DFT results

defect chalcopyrite ZnGa2Se4 (I-4), +2% biaxial strain in the (001) plane, other dimensions held by PBEsol → CBM effective mass 0.13 mₑ